Computed values

formula; space group; method; formation energy [eV per atom]
ZrTi2Fe9; R-3m; DFT-r2SCAN; -0.1